DFT results

| crystal | space group | system | functional | remark | ¹⁷O nuclear quadrupole coupling e²Qq/h [MHz] | atomic spin population (Voronoi partitioning) [electrons] |
|---|---|---|---|---|---|---|
| HfO2 | Pca21 | F on O's site next to Y on Hf's site, charge +1, spin 1/2, on the O site with 3 Hf at a mean 2.10 Å, about C1 symmetry, nucleus: O with 3 Hf at 2.09 to 2.17 Å, 2.7 Å from the atom with the most spin | r2SCAN on HSE06 geometries | the electron may be partly the host's own | 0.90 | 0.060 |